DFT results

compound & system & functional & remark & result \\
\hline
a-SiO₂ slab with 4.1 surface OH per nm² & reaction O-H* + SiHCl3 → O-SiHCl2* + HCl, 1.45 nm² periodic slab model & rev-vdW-DF2//r²SCAN+rVV10 & r2SCAN+rVV10 missed its lab check on barriers; one patch of a glass that a learned potential made; the reference surface relaxed to a lower form; the slab has a lower form & energy of the transition state with respect to the separated reactants 0.25 eV \\
non-crystalline InGaZnO₄ & O atom (of a hydroxyl; neighbours Ga at 1.86 Å (which has 4 O), Ga at 1.91 Å (4 O); H at 1.046 Å; 1.05 Å from the defect) at an O vacancy holding two H (charge +2; as one H on metal and a hydroxyl; the missing O was bonded to 1 In, 1 Ga and 1 Zn; nearest metals Zn at 1.9 Å, Ga at 2.0 Å, In at 2.5 Å, Ga at 2.7 Å and Ga at 3.1 Å) & LAK ΔSCF on r²SCAN geometries & a learned potential made the glass; without the cell's charged background, about 0.2 eV higher per unit of positive charge & core-electron binding energy shift ΔCEBE of O 1s from the O mean in the defect-free film 1.98 eV \\
Si(111), with one H on each top Si atom & etch step (*Si)GeH2Cl + HF(g) → *SiH + GeH2ClF(g) (HF breaking the last Ge-Si back bond), 1.15 nm² cell & r²SCAN+rVV10 & - & r(Si–H) (newly formed bond, product) 1.50 Å \\
pristine Ru(0001) & tricarbonyl(2,3-dimethylbutadiene)ruthenium adsorbed on a full inhibitor layer of pyridine (bound by pyridine → pyridine*; 2.5 per nm²), 1.57 nm² periodic slab model & rev-vdW-DF2//r²SCAN+rVV10 & not checked against measurements; it binds more strongly between the inhibitors & molecular ΔE_ads (negative for binding) -0.61 eV \\
freestanding polar orthorhombic (Pmn2_1) HfO₂ (101) slab with 6 cation layers & planes indexed in a 3.4 Å × 5.1 Å × 3.8 Å cell, F⁻ adsorbates (positive face) and O-site F (negative face), each at a coverage of 1 per 26 Å² cell & r²SCAN+rVV10 & not checked against measurements & energy of the parent bulk crystal relative to the bulk monoclinic (P21/c) phase 109.9 meV per cation \\